Computed values

crystal  symmetry  method  theoretical fundamental gap from G0W0 without electron–hole interaction [eV]
SnNbO₃F  No. 14  G₀W₀@r2SCAN, before the exciton  3.67
Al4Nb3O13F  P3  G₀W₀@r2SCAN, before the exciton  5.46
KVO3  Pbcm  G₀W₀@r2SCAN, before the exciton  5.55
BaMo₃O₁₀ (barium trimolybdate)  No. 14  G₀W₀@r2SCAN, before the exciton  4.39
GaSe (gallium selenide)  No. 61  G₀W₀@r2SCAN, before the exciton  2.32
bobierrite (Mg₃(PO₄)₂·8H₂O)  -  G₀W₀@r2SCAN, before the exciton  8.80
Zn₇Be₅Si₆O₂₄  No. 1  G₀W₀@r2SCAN, before the exciton  7.00
Sn2P2S6  Pc  G₀W₀@r2SCAN, before the exciton  3.26
Si₂O₃F₂  No. 166  G₀W₀@r2SCAN, before the exciton  10.06
TlCaF₅  No. 15  G₀W₀@r2SCAN, before the exciton  6.99
LiMg6GaO8  P4/mmm  G₀W₀@r2SCAN, before the exciton  5.81
LiMgHfNbO₆  No. 146  G₀W₀@r2SCAN, before the exciton  5.96
CsBC₂O₆  No. 122  G₀W₀@r2SCAN, before the exciton  8.98
MgB4O7  Iba2  G₀W₀@r2SCAN, before the exciton  9.01
Mg₄BeSi₅F₃₀  No. 148  G₀W₀@r2SCAN, before the exciton  13.64
RbBe₂(BO₃)F₂ (RBBF)  No. 155  G₀W₀@r2SCAN, before the exciton  9.89